Q: What does r2SCAN meta-GGA give for the (11-20) surface plane of Al2Co3Si (space group P-3m1)?
A: The WF is 4.8 eV.

Q: What does r2SCAN+rVV10 give for the (01-15) surface plane of Ba4O3 (space group R-3m)?
A: The WF is 2.6 eV.

Q: What does r2SCAN meta-GGA give for the (010) surface plane of CoPd5 (space group Cmmm)?
A: The WF is 4.9 eV.

Task: estimate the r2SCAN meta-GGA result for the (112) surface plane of Co2Fe8Si (space group C2/m).
Answer: WF 4.3 eV